First-principles data

ferroelectric tin thiohypodiphosphate | r2SCAN (remark: signs depend on the cell's orientation) | ionic contribution to the Pockels coefficient r<sub>21</sub>: -28.9 pm/V | ionic contribution to the Pockels coefficient r<sub>51</sub>: 10.1 pm/V | ionic contribution to the Pockels coefficient r<sub>33</sub>: 5.82 pm/V | ionic contribution to the Pockels coefficient r<sub>42</sub>: 6.21 pm/V | ionic contribution to the Pockels coefficient r<sub>62</sub>: -4.36 pm/V | ionic contribution to the Pockels coefficient r<sub>31</sub>: -3.50 pm/V
CoSc<sub>2</sub>TiO<sub>6</sub> (space group R3), T/K = 300 | r2SCAN+U | phonon frequency below which 50% of the heat is carried: 78 1/cm | phonon frequency below which 90% of the heat is carried: 191 1/cm